Simulation summary

With binary-encounter-Bethe (BEB) theory on Hartree-Fock orbitals with an ωB97M-V threshold, we obtain for gaseous InMe2(dmp) (name: (3-dimethylaminopropyl)dimethylindium (DADI)) (remark: not checked against measurements) a σ_ion (total, electron impact, 70 eV) of 25.3 Å², a σ_ion (total, electron impact, 100 eV) of 24.8 Å², a σ_ion (total, electron impact, 200 eV) of 19.9 Å², a σ_ion (total, electron impact, 500 eV) of 11.8 Å² and a σ_ion (total, electron impact, 1000 eV) of 7.20 Å².
With binary-encounter-Bethe (BEB) theory on Hartree-Fock orbitals with an ωB97M-V threshold, we obtain for gaseous CI2 (name: diiodomethylene) (remark: not checked against measurements) a σ_ion (total, electron impact, 70 eV) of 12.0 Å², a σ_ion (total, electron impact, 100 eV) of 11.0 Å², a σ_ion (total, electron impact, 200 eV) of 8.08 Å², a σ_ion (total, electron impact, 500 eV) of 4.46 Å² and a σ_ion (total, electron impact, 1000 eV) of 2.63 Å².
Calculations on gaseous ReOCl (name: chlorooxorhenium) with binary-encounter-Bethe (BEB) theory on Hartree-Fock orbitals with an ωB97M-V threshold (remark: not checked against measurements; Hartree-Fock's electronic state may differ from DFT's) yield a σ_ion (total, electron impact, 70 eV) of 8.88 Å², a σ_ion (total, electron impact, 100 eV) of 8.75 Å², a σ_ion (total, electron impact, 200 eV) of 7.12 Å², a σ_ion (total, electron impact, 500 eV) of 4.27 Å² and a σ_ion (total, electron impact, 1000 eV) of 2.62 Å².
Calculations on gaseous GeMe3Et (name: ethyltrimethylgermane) with binary-encounter-Bethe (BEB) theory on Hartree-Fock orbitals with an ωB97M-V threshold (remark: not checked against measurements) yield a σ_ion (total, electron impact, 70 eV) of 17.9 Å², a σ_ion (total, electron impact, 100 eV) of 17.2 Å², a σ_ion (total, electron impact, 200 eV) of 13.4 Å², a σ_ion (total, electron impact, 500 eV) of 7.71 Å² and a σ_ion (total, electron impact, 1000 eV) of 4.64 Å².
Calculations on gaseous AlMe3(OMe2) (name: (dimethyl ether)trimethylaluminium) with binary-encounter-Bethe (BEB) theory on Hartree-Fock orbitals with an ωB97M-V threshold (remark: not checked against measurements) yield a σ_ion (total, electron impact, 70 eV) of 19.7 Å², a σ_ion (total, electron impact, 100 eV) of 19.0 Å², a σ_ion (total, electron impact, 200 eV) of 14.9 Å², a σ_ion (total, electron impact, 500 eV) of 8.67 Å² and a σ_ion (total, electron impact, 1000 eV) of 5.24 Å².
With binary-encounter-Bethe (BEB) theory on Hartree-Fock orbitals with an ωB97M-V threshold, we obtain for gaseous RuCl2(CO)2 (name: dicarbonyldichlororuthenium) (remark: not checked against measurements; Hartree-Fock's electronic state may differ from DFT's) a σ_ion (total, electron impact, 70 eV) of 15.4 Å², a σ_ion (total, electron impact, 100 eV) of 15.3 Å², a σ_ion (total, electron impact, 200 eV) of 12.6 Å², a σ_ion (total, electron impact, 500 eV) of 7.62 Å² and a σ_ion (total, electron impact, 1000 eV) of 4.68 Å².
Calculations on gaseous TeBr3 (name: tellurium tribromide) with binary-encounter-Bethe (BEB) theory on Hartree-Fock orbitals with an ωB97M-V threshold (remark: not checked against measurements) yield a σ_ion (total, electron impact, 70 eV) of 16.2 Å², a σ_ion (total, electron impact, 100 eV) of 15.0 Å², a σ_ion (total, electron impact, 200 eV) of 11.1 Å², a σ_ion (total, electron impact, 500 eV) of 6.17 Å² and a σ_ion (total, electron impact, 1000 eV) of 3.65 Å².
Calculations on gaseous La(SMe)3 (name: tris(methanethiolato)lanthanum) with binary-encounter-Bethe (BEB) theory on Hartree-Fock orbitals with an ωB97M-V threshold (remark: not checked against measurements; Hartree-Fock's electronic state may differ from DFT's) yield a σ_ion (total, electron impact, 70 eV) of 25.3 Å², a σ_ion (total, electron impact, 100 eV) of 23.9 Å², a σ_ion (total, electron impact, 200 eV) of 18.1 Å², a σ_ion (total, electron impact, 500 eV) of 10.3 Å² and a σ_ion (total, electron impact, 1000 eV) of 6.13 Å².
Calculations on gaseous GaCl(NH2)2 (name: diamidochlorogallium) with binary-encounter-Bethe (BEB) theory on Hartree-Fock orbitals with an ωB97M-V threshold (remark: not checked against measurements) yield a σ_ion (total, electron impact, 70 eV) of 10.7 Å², a σ_ion (total, electron impact, 100 eV) of 10.6 Å², a σ_ion (total, electron impact, 200 eV) of 8.63 Å², a σ_ion (total, electron impact, 500 eV) of 5.30 Å² and a σ_ion (total, electron impact, 1000 eV) of 3.31 Å².
Calculations on gaseous ZrCl3(NMe2) (name: trichloro(dimethylamido)zirconium) with binary-encounter-Bethe (BEB) theory on Hartree-Fock orbitals with an ωB97M-V threshold (remark: not checked against measurements; Hartree-Fock's electronic state may differ from DFT's) yield a σ_ion (total, electron impact, 70 eV) of 19.9 Å², a σ_ion (total, electron impact, 100 eV) of 19.4 Å², a σ_ion (total, electron impact, 200 eV) of 15.3 Å², a σ_ion (total, electron impact, 500 eV) of 8.96 Å² and a σ_ion (total, electron impact, 1000 eV) of 5.42 Å².
With binary-encounter-Bethe (BEB) theory on Hartree-Fock orbitals with an ωB97M-V threshold, we obtain for gaseous WCl2(OH) (name: dichloro(hydroxo)tungsten) (remark: not checked against measurements; Hartree-Fock's electronic state may differ from DFT's) a σ_ion (total, electron impact, 70 eV) of 12.3 Å², a σ_ion (total, electron impact, 100 eV) of 12.0 Å², a σ_ion (total, electron impact, 200 eV) of 9.62 Å², a σ_ion (total, electron impact, 500 eV) of 5.69 Å² and a σ_ion (total, electron impact, 1000 eV) of 3.46 Å².
Calculations on gaseous GeCp(OH) (name: (cyclopentadienyl)(hydroxo)germanium) with binary-encounter-Bethe (BEB) theory on Hartree-Fock orbitals with an ωB97M-V threshold (remark: not checked against measurements) yield a σ_ion (total, electron impact, 70 eV) of 16.0 Å², a σ_ion (total, electron impact, 100 eV) of 15.5 Å², a σ_ion (total, electron impact, 200 eV) of 12.2 Å², a σ_ion (total, electron impact, 500 eV) of 7.15 Å² and a σ_ion (total, electron impact, 1000 eV) of 4.33 Å².
Calculations on gaseous GaMe2(OAc) (name: (acetato)dimethylgallium) with binary-encounter-Bethe (BEB) theory on Hartree-Fock orbitals with an ωB97M-V threshold (remark: not checked against measurements) yield a σ_ion (total, electron impact, 70 eV) of 15.0 Å², a σ_ion (total, electron impact, 100 eV) of 15.1 Å², a σ_ion (total, electron impact, 200 eV) of 12.5 Å², a σ_ion (total, electron impact, 500 eV) of 7.73 Å² and a σ_ion (total, electron impact, 1000 eV) of 4.82 Å².
Calculations on gaseous VBr2 (name: vanadium dibromide) with binary-encounter-Bethe (BEB) theory on Hartree-Fock orbitals with an ωB97M-V threshold (remark: not checked against measurements; Hartree-Fock's electronic state may differ from DFT's; may be too high, from the shift of the highest orbital) yield a σ_ion (total, electron impact, 70 eV) of 12.9 Å², a σ_ion (total, electron impact, 100 eV) of 12.0 Å², a σ_ion (total, electron impact, 200 eV) of 9.03 Å², a σ_ion (total, electron impact, 500 eV) of 5.15 Å² and a σ_ion (total, electron impact, 1000 eV) of 3.09 Å².
With binary-encounter-Bethe (BEB) theory on Hartree-Fock orbitals with an ωB97M-V threshold, we obtain for gaseous SeH(SiMe3) (name: hydrido(trimethylsilyl)selenium) (remark: not checked against measurements) a σ_ion (total, electron impact, 70 eV) of 16.5 Å², a σ_ion (total, electron impact, 100 eV) of 15.6 Å², a σ_ion (total, electron impact, 200 eV) of 11.9 Å², a σ_ion (total, electron impact, 500 eV) of 6.76 Å² and a σ_ion (total, electron impact, 1000 eV) of 4.04 Å².
With binary-encounter-Bethe (BEB) theory on Hartree-Fock orbitals with an ωB97M-V threshold, we obtain for gaseous Se(OEt) (name: ethoxoselenium) (remark: not checked against measurements) a σ_ion (total, electron impact, 70 eV) of 10.5 Å², a σ_ion (total, electron impact, 100 eV) of 10.2 Å², a σ_ion (total, electron impact, 200 eV) of 8.10 Å², a σ_ion (total, electron impact, 500 eV) of 4.75 Å² and a σ_ion (total, electron impact, 1000 eV) of 2.88 Å².
Calculations on gaseous Sc(SiMe3)Cl2 (name: dichloro(trimethylsilyl)scandium) with binary-encounter-Bethe (BEB) theory on Hartree-Fock orbitals with an ωB97M-V threshold (remark: not checked against measurements; Hartree-Fock's electronic state may differ from DFT's) yield a σ_ion (total, electron impact, 70 eV) of 21.8 Å², a σ_ion (total, electron impact, 100 eV) of 20.9 Å², a σ_ion (total, electron impact, 200 eV) of 16.2 Å², a σ_ion (total, electron impact, 500 eV) of 9.30 Å² and a σ_ion (total, electron impact, 1000 eV) of 5.59 Å².
With binary-encounter-Bethe (BEB) theory on Hartree-Fock orbitals with an ωB97M-V threshold, we obtain for gaseous PO (name: phosphorus monoxide) (remark: not checked against measurements) a σ_ion (total, electron impact, 70 eV) of 4.49 Å², a σ_ion (total, electron impact, 100 eV) of 4.40 Å², a σ_ion (total, electron impact, 200 eV) of 3.54 Å², a σ_ion (total, electron impact, 500 eV) of 2.10 Å² and a σ_ion (total, electron impact, 1000 eV) of 1.28 Å².
With binary-encounter-Bethe (BEB) theory on Hartree-Fock orbitals with an ωB97M-V threshold, we obtain for gaseous LaCl2(NMe2) (name: dichloro(dimethylamido)lanthanum) (remark: not checked against measurements; Hartree-Fock's electronic state may differ from DFT's) a σ_ion (total, electron impact, 70 eV) of 19.1 Å², a σ_ion (total, electron impact, 100 eV) of 18.4 Å², a σ_ion (total, electron impact, 200 eV) of 14.4 Å², a σ_ion (total, electron impact, 500 eV) of 8.34 Å² and a σ_ion (total, electron impact, 1000 eV) of 5.02 Å².
Calculations on gaseous SiH3 (name: silyl radical) with binary-encounter-Bethe (BEB) theory on Hartree-Fock orbitals with an ωB97M-V threshold (remark: not checked against measurements) yield a σ_ion (total, electron impact, 70 eV) of 4.79 Å², a σ_ion (total, electron impact, 100 eV) of 4.38 Å², a σ_ion (total, electron impact, 200 eV) of 3.18 Å², a σ_ion (total, electron impact, 500 eV) of 1.74 Å² and a σ_ion (total, electron impact, 1000 eV) of 1.02 Å².
Calculations on gaseous GeCl3(NEtMe) (name: trichloro(ethylmethylamino)germane) with binary-encounter-Bethe (BEB) theory on Hartree-Fock orbitals with an ωB97M-V threshold (remark: not checked against measurements) yield a σ_ion (total, electron impact, 70 eV) of 21.3 Å², a σ_ion (total, electron impact, 100 eV) of 20.7 Å², a σ_ion (total, electron impact, 200 eV) of 16.3 Å², a σ_ion (total, electron impact, 500 eV) of 9.48 Å² and a σ_ion (total, electron impact, 1000 eV) of 5.72 Å².
With binary-encounter-Bethe (BEB) theory on Hartree-Fock orbitals with an ωB97M-V threshold, we obtain for gaseous GeHI (name: iodogermylene) (remark: not checked against measurements) a σ_ion (total, electron impact, 70 eV) of 9.56 Å², a σ_ion (total, electron impact, 100 eV) of 8.61 Å², a σ_ion (total, electron impact, 200 eV) of 6.12 Å², a σ_ion (total, electron impact, 500 eV) of 3.30 Å² and a σ_ion (total, electron impact, 1000 eV) of 1.93 Å².
With binary-encounter-Bethe (BEB) theory on Hartree-Fock orbitals with an ωB97M-V threshold, we obtain for gaseous Se(SiH3)Cl (name: chloro(silyl)selenium) (remark: not checked against measurements) a σ_ion (total, electron impact, 70 eV) of 11.4 Å², a σ_ion (total, electron impact, 100 eV) of 10.7 Å², a σ_ion (total, electron impact, 200 eV) of 7.97 Å², a σ_ion (total, electron impact, 500 eV) of 4.44 Å² and a σ_ion (total, electron impact, 1000 eV) of 2.64 Å².
With binary-encounter-Bethe (BEB) theory on Hartree-Fock orbitals with an ωB97M-V threshold, we obtain for gaseous V(CF3)Cl3 (name: trichloro(trifluoromethyl)vanadium) (remark: not checked against measurements; Hartree-Fock's electronic state may differ from DFT's) a σ_ion (total, electron impact, 70 eV) of 14.7 Å², a σ_ion (total, electron impact, 100 eV) of 14.9 Å², a σ_ion (total, electron impact, 200 eV) of 12.6 Å², a σ_ion (total, electron impact, 500 eV) of 7.86 Å² and a σ_ion (total, electron impact, 1000 eV) of 4.88 Å².
With binary-encounter-Bethe (BEB) theory on Hartree-Fock orbitals with an ωB97M-V threshold, we obtain for gaseous AlMe2(StBu) (name: (tert-butanethiolato)dimethylaluminium) (remark: not checked against measurements) a σ_ion (total, electron impact, 70 eV) of 23.2 Å², a σ_ion (total, electron impact, 100 eV) of 22.2 Å², a σ_ion (total, electron impact, 200 eV) of 17.2 Å², a σ_ion (total, electron impact, 500 eV) of 9.84 Å² and a σ_ion (total, electron impact, 1000 eV) of 5.91 Å².
Calculations on gaseous CH2(SiMe3)2 (name: bis(trimethylsilyl)methane) with binary-encounter-Bethe (BEB) theory on Hartree-Fock orbitals with an ωB97M-V threshold (remark: not checked against measurements) yield a σ_ion (total, electron impact, 70 eV) of 26.4 Å², a σ_ion (total, electron impact, 100 eV) of 25.4 Å², a σ_ion (total, electron impact, 200 eV) of 19.8 Å², a σ_ion (total, electron impact, 500 eV) of 11.4 Å² and a σ_ion (total, electron impact, 1000 eV) of 6.84 Å².
With binary-encounter-Bethe (BEB) theory on Hartree-Fock orbitals with an ωB97M-V threshold, we obtain for gaseous Hf(NHMe)4 (name: tetrakis(methylamido)hafnium) (remark: not checked against measurements; Hartree-Fock's electronic state may differ from DFT's) a σ_ion (total, electron impact, 70 eV) of 25.6 Å², a σ_ion (total, electron impact, 100 eV) of 25.0 Å², a σ_ion (total, electron impact, 200 eV) of 20.0 Å², a σ_ion (total, electron impact, 500 eV) of 11.8 Å² and a σ_ion (total, electron impact, 1000 eV) of 7.15 Å².
Calculations on gaseous RhMeF (name: fluoro(methyl)rhodium) with binary-encounter-Bethe (BEB) theory on Hartree-Fock orbitals with an ωB97M-V threshold (remark: not checked against measurements; Hartree-Fock's electronic state may differ from DFT's) yield a σ_ion (total, electron impact, 70 eV) of 9.04 Å², a σ_ion (total, electron impact, 100 eV) of 9.15 Å², a σ_ion (total, electron impact, 200 eV) of 7.78 Å², a σ_ion (total, electron impact, 500 eV) of 4.85 Å² and a σ_ion (total, electron impact, 1000 eV) of 3.02 Å².
With binary-encounter-Bethe (BEB) theory on Hartree-Fock orbitals with an ωB97M-V threshold, we obtain for gaseous MoHCl2 (name: dichlorohydridomolybdenum) (remark: not checked against measurements; Hartree-Fock's electronic state may differ from DFT's) a σ_ion (total, electron impact, 70 eV) of 11.0 Å², a σ_ion (total, electron impact, 100 eV) of 10.6 Å², a σ_ion (total, electron impact, 200 eV) of 8.37 Å², a σ_ion (total, electron impact, 500 eV) of 4.88 Å² and a σ_ion (total, electron impact, 1000 eV) of 2.95 Å².
Calculations on gaseous SnH2Cl (name: chlorodihydridotin) with binary-encounter-Bethe (BEB) theory on Hartree-Fock orbitals with an ωB97M-V threshold (remark: not checked against measurements) yield a σ_ion (total, electron impact, 70 eV) of 8.07 Å², a σ_ion (total, electron impact, 100 eV) of 7.48 Å², a σ_ion (total, electron impact, 200 eV) of 5.52 Å², a σ_ion (total, electron impact, 500 eV) of 3.06 Å² and a σ_ion (total, electron impact, 1000 eV) of 1.81 Å².
With binary-encounter-Bethe (BEB) theory on Hartree-Fock orbitals with an ωB97M-V threshold, we obtain for gaseous AsHEt (name: ethylhydridoarsenic) (remark: not checked against measurements) a σ_ion (total, electron impact, 70 eV) of 10.0 Å², a σ_ion (total, electron impact, 100 eV) of 9.48 Å², a σ_ion (total, electron impact, 200 eV) of 7.19 Å², a σ_ion (total, electron impact, 500 eV) of 4.08 Å² and a σ_ion (total, electron impact, 1000 eV) of 2.44 Å².
With binary-encounter-Bethe (BEB) theory on Hartree-Fock orbitals with an ωB97M-V threshold, we obtain for gaseous MoMeCl (name: chloro(methyl)molybdenum) (remark: not checked against measurements; Hartree-Fock's electronic state may differ from DFT's) a σ_ion (total, electron impact, 70 eV) of 11.6 Å², a σ_ion (total, electron impact, 100 eV) of 11.2 Å², a σ_ion (total, electron impact, 200 eV) of 8.75 Å², a σ_ion (total, electron impact, 500 eV) of 5.08 Å² and a σ_ion (total, electron impact, 1000 eV) of 3.07 Å².